Computed values

1. TiCoSi (P$\bar{6}$2m, #189), under biaxial strain of -1.5% in the (10$\bar{1}$0) plane: MACE-MPA-0 (machine-learned potential) strain energy 5.410 meV atom⁻¹, mean biaxial stress (tension positive) -4.606 GPa
2. Fe$_2$Pt$_5$Zn (I4/mmm, #139), ferromagnetic: r2SCAN+rVV10 net magnetic moment μ 0.92 μB/atom
3. MgCl$_2$, 2D sheet, biaxial strain ε$_∥$ = +1%: TASK harmonic mean of the directional hole effective masses 6.752 m_0
4. Cu$_3$Sn (P6$_3$/mmc, #194), under biaxial strain of +2.4% in the (11$\bar{2}$0) plane: PET-MAD-S 1.6 (machine-learned potential) strain energy 7.328 meV atom⁻¹, mean biaxial stress (tension positive) 3.298 GPa
5. TbPtSb (F-43m): r²SCAN highest spin moment of any atom 5.870 μ_B
6. Fe$_4$Pt$_2$Au$_3$ (Imm2, #44): PET-OMat-S (machine-learned potential) enthalpy of formation 0.01 eV atom⁻¹
7. Hf3Pb (Pm-3n): r²SCAN density of electronic states g(E) within roughly 0.2 eV on either side of the Fermi level 1.175 states/eV per atom
8. Cd$_4$S$_2$SeTe (C2, #5): Stillinger-Weber (force field) Hill-averaged shear modulus G$_H$ 31.11 GPa, VRH-averaged elastic modulus E 78.15 GPa, maximum zone-centre vibrational frequency of the computational cell 364.4 cm⁻¹, relative energy vs. P$\bar{4}$m2 ordering 0.924 meV atom⁻¹, Poisson's ratio from the Hill-averaged bulk and shear moduli 0.256, polycrystalline longitudinal sound velocity 4.190 km s⁻¹
9. ZnAu$_2$Ga (P6$_3$/mmc, #194), with the lattice vectors of MgAu$_2$Ga: r²SCAN density of electronic states g(E) within roughly 0.2 eV on either side of the Fermi level 0.193 states/eV per atom
10. CaZnSe$_2$ (I$\bar{4}$2d, #122): GGA-PBEsol enthalpy of formation -1.17 eV atom⁻¹
11. SiO2 (Cc), +3% shear strain between [010] and [001]: DD-RSH-CAM calculated energy gap 10.87 eV [experimental value: unstrained SiO2 (quartz, P3121): band gap = 9.0 eV (approximate)]
12. ScFeC2 (Amm2): GGA-PBEsol B$_0$ 190 GPa
13. SrMg$_5$P$_4$ (P$\bar{3}$m1, #164): HSE volume per atom 21.2 Å^3/atom
14. Pb3ZnSe4 (R-3m): optB88-vdW calculated smallest valence-to-conduction band gap at the same k-point 0.381 eV
15. KNaCu$_2$S$_2$ (Pmma, #51), Cm ordering, 57% unlike pairs: GGA-PBEsol (remark: doubtful: it relaxed to a cell whose proportions differ from the given one's by over 8%) enthalpy of formation -0.68 eV atom⁻¹
16. bronze-phase TiO$_2$: GFN1-xTB (tight binding) (remark: doubtful) electron effective mass 2.44 m_0 [experimental value: TiO2 (anatase, I41/amd): electron mass = 1 m_e (smallest effective mass, slightly oxygen-deficient)]
17. KPdF$_6$ (R$\bar{3}$m, #166), uniaxially strained by -3.6% along [1$\bar{1}$00], zero transverse strain: PBEsol+DMFT calculated energy gap 0.00 eV
18. V$_3$ZnN$_2$ (P6$_3$/mmc, #194): HSE calculated energy gap 0.00 eV
19. Ni$_6$ZnCd (P$\bar{6}$m2, #187): GGA-PBEsol net magnetic moment μ 0.28 μB/atom
20. YRuPO (P4/nmm, #129), under biaxial strain of +1% in the (001) plane: r²SCAN strain along the (001) plane normal -1.130 %
21. Ti3In (P4/mmm): GGA-PBEsol volume per atom 17.6 Å^3/atom
22. MgAlInHfO$_6$ (R3, #146): r²SCAN (remark: doubtful) harmonic mean of the directional hole effective masses 3.045 m_0
23. ZrTi2VC4 (C2/m): revTPSS (remark: doubtful: it includes the strain energy of another functional's geometry) enthalpy of formation -0.83 eV atom⁻¹
24. CH$_3$N$_3$O$_2$Se (P$\bar{1}$, #2), under 4 GPa pressure: DSH calculated smallest valence-to-conduction band gap at the same k-point 6.871 eV